Simulation summary

[DFT (PBEsol)] cobalt phosphosulfide (P21/c, #14): E_form = -0.71 eV atom⁻¹
[DFT (r2SCAN)] CdZn2Hg3S3Se3 (Cm, #8): V/N = 25.3 A^3/atom
[MACE-MPA-0 (machine-learned potential)] Nb4Ti (Fmmm, #69) (remark: without LO-TO splitting): top zone-centre optical mode = 171 cm⁻¹
[HSE06+BSE] ZnTl2F4 (I4/mmm, #139), biaxially strained by -2% in the (001) plane: power reflection coefficient at 589 nm = 12.22 %, n(589 nm) = 2.075
[MS-B86bl] NiPt4Co5 (P3m1, #156): density of states within about 0.2 eV of the Fermi energy = 0.793 states/eV per atom, spin polarization near the Fermi level = -56.88 %, maximum site-projected spin moment = 2.091 μ_B
[optPBE-vdW] MgRhCuZn (Pmmm): E_form = -0.35 eV atom⁻¹
[DFT (r2SCAN)] Ga4MoVHf (I-4m2, #119): density of states within about 0.2 eV of the Fermi energy = 0.506 states/eV per atom
[rev-vdW-DF2] L12 Pd3Y: frequency of the lowest Γ-point optical mode (negative values denote imaginary frequencies) = 124.8 cm⁻¹